the interface between AgMg (110) and B-terminated VB2 (0001) (aluminium diboride type) was studied in r2SCAN+rVV10, where its interface separation energy equals 2.72 J/m^2, its Wad (capped at 2γ_metal) equals 2.18 J/m^2, its contact angle equals 0 ° and its interface distance d_int equals 2.13 Å.
Within r2SCAN+rVV10, the interface between Ag (111) and HfSi2 (111) (C49 type) is found to have an interface separation energy of 1.92 J/m^2, a Wad (capped at 2γ_metal) of 1.92 J/m^2, a contact angle of 56 ° and an interface distance d_int of 1.92 Å.
orthorhombic FeSe2 (010) with an orthorhombic Cu3Sn (100) overlayer was studied in r2SCAN+rVV10 (remark: this method failed a lab check: work of separation), where its work of separation per unit area equals 1.32 J/m^2.
tetragonal ZrO2 (001) with a cubic VRh3 (100) overlayer was studied in r2SCAN+rVV10 (remark: this method failed a lab check: work of separation), where its work of separation per unit area equals 2.79 J/m^2.
orthorhombic SrSn (010) with an orthorhombic Co2Si (101) overlayer was studied in r2SCAN+rVV10, where its work of separation per unit area equals 1.77 J/m^2, its d_min (film–substrate) equals 2.61 Å and its work function of the film minus that of the substrate equals 2.96 eV.
Within r2SCAN+rVV10, rhombohedral LaAlO3 (11-20) with a cubic RbI (100) overlayer is found to have a work of separation per unit area of 0.58 J/m^2, a d_min (film–substrate) of 2.71 Å and an interface dipole potential of -0.82 eV.
Fm-3m LaMg3(110) on Fm-3m MgO(100) was studied in r2SCAN+rVV10 (remark: this method failed a lab check: work of separation), where its work of separation per unit area equals 0.71 J/m^2.
trigonal SnS2 (0001) with a rhombohedral MoS2 (0001) overlayer was studied in r2SCAN+rVV10, where its work of separation per unit area equals 0.27 J/m^2, its d_min (film–substrate) equals 3.42 Å and its interface dipole potential equals 0.05 eV.
Within r2SCAN+rVV10, Fm-3m Rb2PtCl6(110) on P-4m2 Si3Ge(112) [diamond structure (110)] is found to have a work of separation per unit area of 0.65 J/m^2, a d_min (film–substrate) of 2.11 Å and an interface dipole potential of 1.22 eV.
orthorhombic SrCaGe (001) with a hexagonal CdSe (10-10) overlayer was studied in r2SCAN+rVV10, where its work of separation per unit area equals 1.13 J/m^2, its d_min (film–substrate) equals 2.53 Å and its interface dipole potential equals 1.88 eV.
Within r2SCAN+rVV10, cubic KI (100) with an orthorhombic ScSi (001) overlayer (remark: this method failed a lab check: work of separation) is found to have a work of separation per unit area of 0.53 J/m^2.
Within r2SCAN+rVV10, P-3m1 HfS2(0001) on R3m MoS2(0001) is found to have a work of separation per unit area of 0.28 J/m^2, a d_min (film–substrate) of 3.44 Å and an interface dipole potential of 0.01 eV.